DFT results

compound	space group	case	theory	remark	result
ZnAg$_{2}$SiO$_{4}$	Pc	mobile electrons	r2SCAN+SOC	The undoped crystal's own electrons and holes change the coefficient by 10 μV/K or more up to 10¹⁸ per cm³ at 900 K, and the second set's often at heavier doping and lower temperature too. Those values hang on the gap, and on giving electrons and holes the same relaxation time. r2SCAN usually makes a gap too narrow. HSE06 gives these bands a gap of 2.18 eV	absolute Seebeck coefficient S(T = 600 K) at doping level N = 1e+18 cm⁻³ -450 μV K⁻¹; absolute Seebeck coefficient S(T = 600 K) at doping level N = 1e+19 cm⁻³ -256 μV K⁻¹; absolute Seebeck coefficient S(T = 600 K) at doping level N = 1e+20 cm⁻³ -96 μV K⁻¹
AsTeSe$_{2}$	P1	mobile electrons	r2SCAN+SOC	The undoped crystal's own electrons and holes change the coefficient by 10 μV/K or more up to 10¹⁸ per cm³ at 900 K, and the second set's often at heavier doping and lower temperature too. Those values hang on the gap, and on giving electrons and holes the same relaxation time. r2SCAN usually makes a gap too narrow. HSE06 gives these bands a gap of 1.35 eV	absolute Seebeck coefficient S(T = 600 K) at doping level N = 1e+18 cm⁻³ -633 μV K⁻¹; absolute Seebeck coefficient S(T = 600 K) at doping level N = 1e+19 cm⁻³ -436 μV K⁻¹; absolute Seebeck coefficient S(T = 600 K) at doping level N = 1e+20 cm⁻³ -245 μV K⁻¹; absolute Seebeck coefficient S(T = 600 K) at doping level N = 1e+21 cm⁻³ -95 μV K⁻¹
C$_{10}$H$_{16}$Li$_{4}$N$_{2}$O$_{10}$	P$\bar{1}$	p-type carriers	r2SCAN+SOC	The holes are so heavy that they may hop rather than move in bands, which the calculation assumes	absolute Seebeck coefficient S(T = 600 K) at doping level N = 1e+18 cm⁻³ 788 μV K⁻¹; absolute Seebeck coefficient S(T = 600 K) at doping level N = 1e+19 cm⁻³ 589 μV K⁻¹; absolute Seebeck coefficient S(T = 600 K) at doping level N = 1e+20 cm⁻³ 390 μV K⁻¹; absolute Seebeck coefficient S(T = 600 K) at doping level N = 1e+21 cm⁻³ 190 μV K⁻¹
PdTmAs	Pnma	mobile electrons	r2SCAN+SOC	The undoped crystal's own electrons and holes change the coefficient by 10 μV/K or more up to 10¹⁹ per cm³ at 300 K, up to 10²⁰ at 600 K and up to 10²⁰ at 900 K, and the second set's often at heavier doping and lower temperature too. Those values hang on the gap, and on giving electrons and holes the same relaxation time. r2SCAN usually makes a gap too narrow. In the DFT code and without spin-orbit coupling, HSE06 gives these bands no gap	absolute Seebeck coefficient S(T = 600 K) at doping level N = 1e+18 cm⁻³ -11 μV K⁻¹; absolute Seebeck coefficient S(T = 600 K) at doping level N = 1e+19 cm⁻³ -30 μV K⁻¹; absolute Seebeck coefficient S(T = 600 K) at doping level N = 1e+20 cm⁻³ -138 μV K⁻¹; absolute Seebeck coefficient S(T = 600 K) at doping level N = 1e+21 cm⁻³ -89 μV K⁻¹
VInMg$_{2}$N$_{4}$	Pmn2$_{1}$	p-type carriers	HSE06+SOC	-	absolute Seebeck coefficient S(T = 600 K) at doping level N = 1e+18 cm⁻³ 742 μV K⁻¹; absolute Seebeck coefficient S(T = 600 K) at doping level N = 1e+19 cm⁻³ 544 μV K⁻¹; absolute Seebeck coefficient S(T = 600 K) at doping level N = 1e+20 cm⁻³ 348 μV K⁻¹; absolute Seebeck coefficient S(T = 600 K) at doping level N = 1e+21 cm⁻³ 167 μV K⁻¹
ZnSrAsF	P4/nmm	p-type carriers	HSE06+SOC	-	absolute Seebeck coefficient S(T = 600 K) at doping level N = 1e+18 cm⁻³ 637 μV K⁻¹; absolute Seebeck coefficient S(T = 600 K) at doping level N = 1e+19 cm⁻³ 440 μV K⁻¹; absolute Seebeck coefficient S(T = 600 K) at doping level N = 1e+20 cm⁻³ 253 μV K⁻¹; absolute Seebeck coefficient S(T = 600 K) at doping level N = 1e+21 cm⁻³ 92 μV K⁻¹
HfSc$_{2}$MgS$_{6}$	R3	p-type carriers	HSE06+SOC	-	absolute Seebeck coefficient S(T = 600 K) at doping level N = 1e+18 cm⁻³ 602 μV K⁻¹; absolute Seebeck coefficient S(T = 600 K) at doping level N = 1e+19 cm⁻³ 406 μV K⁻¹; absolute Seebeck coefficient S(T = 600 K) at doping level N = 1e+20 cm⁻³ 228 μV K⁻¹; absolute Seebeck coefficient S(T = 600 K) at doping level N = 1e+21 cm⁻³ 105 μV K⁻¹
MgCd2O3	Cc	holes	r2SCAN+SOC	The undoped crystal's own electrons and holes change the coefficient by 10 μV/K or more up to 10¹⁸ per cm³ at 900 K, and the second set's often at heavier doping and lower temperature too. Those values hang on the gap, and on giving electrons and holes the same relaxation time. r2SCAN usually makes a gap too narrow. HSE06 gives these bands a gap of 2.01 eV	absolute Seebeck coefficient S(T = 600 K) at doping level N = 1e+18 cm⁻³ 797 μV K⁻¹; absolute Seebeck coefficient S(T = 600 K) at doping level N = 1e+19 cm⁻³ 599 μV K⁻¹; absolute Seebeck coefficient S(T = 600 K) at doping level N = 1e+20 cm⁻³ 403 μV K⁻¹; absolute Seebeck coefficient S(T = 600 K) at doping level N = 1e+21 cm⁻³ 218 μV K⁻¹
Al$_{2}$O$_{3}$ (alumina)	C2/m	mobile electrons	HSE06+SOC	-	absolute Seebeck coefficient S(T = 600 K) at doping level N = 1e+18 cm⁻³ -463 μV K⁻¹; absolute Seebeck coefficient S(T = 600 K) at doping level N = 1e+19 cm⁻³ -269 μV K⁻¹; absolute Seebeck coefficient S(T = 600 K) at doping level N = 1e+20 cm⁻³ -102 μV K⁻¹
monoclinic silicon pyrophosphate	-	p-type carriers	r2SCAN+SOC	The holes are so heavy that they may hop rather than move in bands, which the calculation assumes	absolute Seebeck coefficient S(T = 600 K) at doping level N = 1e+18 cm⁻³ 805 μV K⁻¹; absolute Seebeck coefficient S(T = 600 K) at doping level N = 1e+19 cm⁻³ 607 μV K⁻¹; absolute Seebeck coefficient S(T = 600 K) at doping level N = 1e+20 cm⁻³ 409 μV K⁻¹; absolute Seebeck coefficient S(T = 600 K) at doping level N = 1e+21 cm⁻³ 214 μV K⁻¹
Al$_{4}$BaSb$_{2}$O$_{12}$	I4/m	mobile electrons	r2SCAN+SOC	-	absolute Seebeck coefficient S(T = 600 K) at doping level N = 1e+18 cm⁻³ -485 μV K⁻¹; absolute Seebeck coefficient S(T = 600 K) at doping level N = 1e+19 cm⁻³ -290 μV K⁻¹; absolute Seebeck coefficient S(T = 600 K) at doping level N = 1e+20 cm⁻³ -118 μV K⁻¹
Mg$_{2}$OSe	Pmmn	p-type carriers	HSE06+SOC	-	absolute Seebeck coefficient S(T = 600 K) at doping level N = 1e+18 cm⁻³ 670 μV K⁻¹; absolute Seebeck coefficient S(T = 600 K) at doping level N = 1e+19 cm⁻³ 472 μV K⁻¹; absolute Seebeck coefficient S(T = 600 K) at doping level N = 1e+20 cm⁻³ 274 μV K⁻¹; absolute Seebeck coefficient S(T = 600 K) at doping level N = 1e+21 cm⁻³ 78 μV K⁻¹
half-Heusler InLiGe	-	mobile electrons	r2SCAN+SOC	The undoped crystal's own electrons and holes change the coefficient by 10 μV/K or more up to 10¹⁹ per cm³ at 600 K and up to 10²⁰ at 900 K, and the second set's often at heavier doping and lower temperature too. Those values hang on the gap, and on giving electrons and holes the same relaxation time. r2SCAN can close a real gap	absolute Seebeck coefficient S(T = 600 K) at doping level N = 1e+18 cm⁻³ -108 μV K⁻¹; absolute Seebeck coefficient S(T = 600 K) at doping level N = 1e+19 cm⁻³ -242 μV K⁻¹; absolute Seebeck coefficient S(T = 600 K) at doping level N = 1e+20 cm⁻³ -196 μV K⁻¹
gamma′-gallium selenide	R$\bar{3}$m	mobile electrons	HSE06+SOC	-	absolute Seebeck coefficient S(T = 600 K) at doping level N = 1e+18 cm⁻³ -405 μV K⁻¹; absolute Seebeck coefficient S(T = 600 K) at doping level N = 1e+19 cm⁻³ -242 μV K⁻¹; absolute Seebeck coefficient S(T = 600 K) at doping level N = 1e+20 cm⁻³ -165 μV K⁻¹; absolute Seebeck coefficient S(T = 600 K) at doping level N = 1e+21 cm⁻³ -81 μV K⁻¹
ordered Mg$_{0.75}$Cd$_{0.25}$Te	P$\bar{4}$3m	p-type carriers	r2SCAN+SOC	-	absolute Seebeck coefficient S(T = 600 K) at doping level N = 1e+18 cm⁻³ 631 μV K⁻¹; absolute Seebeck coefficient S(T = 600 K) at doping level N = 1e+19 cm⁻³ 434 μV K⁻¹; absolute Seebeck coefficient S(T = 600 K) at doping level N = 1e+20 cm⁻³ 242 μV K⁻¹; absolute Seebeck coefficient S(T = 600 K) at doping level N = 1e+21 cm⁻³ 95 μV K⁻¹
AgScC$_{2}$O$_{6}$	C2/c	mobile electrons	r2SCAN+SOC	-	absolute Seebeck coefficient S(T = 600 K) at doping level N = 1e+18 cm⁻³ -746 μV K⁻¹; absolute Seebeck coefficient S(T = 600 K) at doping level N = 1e+19 cm⁻³ -548 μV K⁻¹; absolute Seebeck coefficient S(T = 600 K) at doping level N = 1e+20 cm⁻³ -352 μV K⁻¹; absolute Seebeck coefficient S(T = 600 K) at doping level N = 1e+21 cm⁻³ -166 μV K⁻¹